Computed values

Compound  Symmetry  Functional  Result
Ga2HfN2V3  P3m1  r2SCAN + spin-orbit coupling  m_orb(Hf) for M ∥ [0.50 1 −0.19] -0.005 μB
Sc2FeRh5B2  P4/mbm  r2SCAN + spin-orbit coupling  iron orbital moment m_orb for S ∥ c 0.053 μB; orbital moment of Sc for a-axis magnetisation -0.006 μB; orbital moment of Fe for a-axis magnetisation 0.055 μB
FePt4  I4/m  r2SCAN + spin-orbit coupling  iron orbital moment m_orb for S ∥ c 0.067 μB; platinum orbital moment m_orb for S ∥ c 0.080 μB; orbital moment of Fe for a-axis magnetisation 0.068 μB; orbital moment of Pt for a-axis magnetisation 0.079 μB
I4MnPb  C2/m  r2SCAN + spin-orbit coupling  m_orb(Mn) for M ∥ [0.86 0 1] 0.027 μB; Mn orbital moment for magnetization along the b axis 0.028 μB
CoFeZn2  P4mm  r2SCAN + spin-orbit coupling  iron orbital moment m_orb for S ∥ c 0.062 μB; orbital moment of Fe for a-axis magnetisation 0.056 μB
CoNiP2  Pmc21  r2SCAN + spin-orbit coupling  Co orbital moment for magnetization along the b axis 0.007 μB; orbital moment of Co for a-axis magnetisation 0.006 μB
O6RhSr2Zn  I4/m  r2SCAN + spin-orbit coupling  rhodium orbital moment m_orb for S ∥ c 0.010 μB; orbital moment of Rh for a-axis magnetisation 0.013 μB
AlFe8NbTa2  P3m1  r2SCAN + spin-orbit coupling  niobium orbital moment m_orb for S ∥ c -0.026 μB; aluminum orbital moment m_orb for S ∥ c -0.005 μB; orbital moment of Nb for a-axis magnetisation -0.028 μB; orbital moment of Al for a-axis magnetisation -0.006 μB
Cu3Mn3Te8  R-3m  r2SCAN + spin-orbit coupling  manganese orbital moment m_orb for S ∥ c 0.049 μB
Co4ScZn8  I4/mmm  r2SCAN + spin-orbit coupling  scandium orbital moment m_orb for S ∥ c 0.012 μB
NbNiPd6  Fmmm  r2SCAN + spin-orbit coupling  orbital moment of Nb for a-axis magnetisation -0.001 μB; orbital moment of Ni for a-axis magnetisation 0.050 μB; niobium orbital moment m_orb for S ∥ c -0.003 μB; nickel orbital moment m_orb for S ∥ c 0.042 μB
CoGaPt2  I4/mmm  r2SCAN + spin-orbit coupling  platinum orbital moment m_orb for S ∥ c 0.029 μB; gallium orbital moment m_orb for S ∥ c -0.005 μB; orbital moment of Pt for a-axis magnetisation 0.020 μB; orbital moment of Co for a-axis magnetisation 0.058 μB; orbital moment of Ga for a-axis magnetisation -0.004 μB
MnPd3  Fm-3m  r2SCAN + spin-orbit coupling  Mn orbital moment for magnetization along [1 1 −1] 0.015 μB; Mn orbital moment for magnetization along [1 −1 0] 0.017 μB
Mn2O9P2Ra  C2  r2SCAN + spin-orbit coupling  Mn orbital moment for magnetization along the b axis -0.014 μB; m_orb(Mn) for M ∥ [1 0 −0.39] -0.008 μB
Mn2RhZn  F-43m  r2SCAN + spin-orbit coupling  Rh orbital moment for magnetization along [1 −1 1] 0.008 μB; Rh orbital moment for magnetization along [110] 0.012 μB
CCo4Mn2Zn2  I4/mmm  r2SCAN + spin-orbit coupling  manganese orbital moment m_orb for S ∥ c 0.016 μB; zinc orbital moment m_orb for S ∥ c -0.003 μB; orbital moment of Mn for a-axis magnetisation 0.016 μB